Calculated properties

Th2FeS5 (No. 15)
functional: DFT-r2SCAN
formation energy: -1.85 eV/atom

NiNaRb2O3 (No. 38)
functional: DFT-r2SCAN
formation energy: -1.22 eV/atom

FeMg2O3 (No. 12)
functional: r2SCAN+U
formation energy: -2.50 eV/atom

Cd(OCN)2 (C2/m)
functional: r2SCAN+rVV10
formation energy: -0.60 eV/atom